Simulation summary

MACE-MPA-0 (machine-learned potential) predicts that Ag7Ni3 (space group C2/m) has a minimum optical phonon frequency ω$_{min}$ at the Γ point (imaginary modes negative) of 53.64 1/cm.
PET-MAD-S 1.6 (machine-learned potential) predicts that Pd6AuLi (space group P4/mmm) has a minimum optical phonon frequency ω$_{min}$ at the Γ point (imaginary modes negative) of 86.03 1/cm.
SevenNet-0 (machine-learned potential) predicts that Ta$_2$Ru$_3$IrCo$_2$ (space group Pmm2) has a minimum optical phonon frequency ω$_{min}$ at the Γ point (imaginary modes negative) of 72.87 1/cm.
r²SCAN predicts that C4H10Cl2N6O4Zn (space group P21/c) has a minimum optical phonon frequency ω$_{min}$ at the Γ point (imaginary modes negative) of 34.98 1/cm, an orientationally averaged electronic relative permittivity ε$_r$,∞ of 2.664 and a polarization-averaged long-wavelength refractive index of 1.632.
PBEsol+D3(BJ) gives CsIO$_3$ (space group R3m) (ε$_{biax}$ = -2.4% in the (0001) plane) a minimum optical phonon frequency ω$_{min}$ at the Γ point (imaginary modes negative) of 93.50 1/cm.
PET-OMat-S (machine-learned potential) gives CdSn$_2$Se$_2$Te (space group I4/mmm) a minimum optical phonon frequency ω$_{min}$ at the Γ point (imaginary modes negative) of -46.64 1/cm.
MACE-MPA-0 (machine-learned potential) predicts that Nb8Mn (space group I4/mmm) has a minimum optical phonon frequency ω$_{min}$ at the Γ point (imaginary modes negative) of 114.9 1/cm.
GGA-PBEsol gives C4H7I2NS2 (space group Cc) (+1.6% uniaxial strain along [010]) a minimum optical phonon frequency ω$_{min}$ at the Γ point (imaginary modes negative) of 20.47 1/cm, an orientationally averaged electronic relative permittivity ε$_r$,∞ of 3.865 and a polarization-averaged long-wavelength refractive index of 1.966.
r2SCAN+D3(BJ) predicts that C4H6O (space group C2/c) has a minimum optical phonon frequency ω$_{min}$ at the Γ point (imaginary modes negative) of 47.26 1/cm.
GGA-PBEsol gives InBr (space group Cmcm) ((010) in-plane biaxial strain of -4.5%, no out-of-plane cell relaxation) a minimum optical phonon frequency ω$_{min}$ at the Γ point (imaginary modes negative) of 27.05 1/cm.
PET-OMat-S (machine-learned potential) predicts that Co2Pt3Cu2 (space group R3m) has a minimum optical phonon frequency ω$_{min}$ at the Γ point (imaginary modes negative) of 38.62 1/cm.
GGA-PBEsol predicts that LuCuSn$_2$ (space group P4/nmm) has a minimum optical phonon frequency ω$_{min}$ at the Γ point (imaginary modes negative) of 52.27 1/cm.